{"compound": "Lu2CuAl3", "space_group": "Cm", "method": "r2SCAN meta-GGA", "electronic density of states near the Fermi level (within about 0.2 eV) [states/eV per atom]": 0.553, "isotropically averaged Drude plasma energy [eV]": 3.990, "⟨ρλ⟩ (orientational average) [10⁻¹⁶ Ω m²]": 15.18}
{"compound": "SnGe3 (tin germanide)", "space_group": "P-4m2, tetragonal", "system": "+0.5% biaxial strain in the (001) plane", "method": "DFT-LDA", "electronic density of states near the Fermi level (within about 0.2 eV) [states/eV per atom]": 0.070, "E_strain [meV/atom]": 0.433, "mean biaxial stress (tension positive) [GPa]": 0.495}
{"compound": "barium metaantimonate", "space_group": "P4/mmm, tetragonal", "system": "+1% biaxial strain in the (001) plane", "method": "GGA-PBEsol", "electronic density of states near the Fermi level (within about 0.2 eV) [states/eV per atom]": 0.251, "E_strain [meV/atom]": 2.756, "mean biaxial stress (tension positive) [GPa]": 2.994}
{"compound": "CuNb2Sb3 (copper niobium antimonide)", "space_group": "P-4m2, tetragonal", "system": "+1.5% uniaxial strain along [001]", "method": "TM", "electronic density of states near the Fermi level (within about 0.2 eV) [states/eV per atom]": 0.628, "E_strain [meV/atom]": 2.361, "stress along the uniaxial loading direction (positive for tension) [GPa]": 2.868}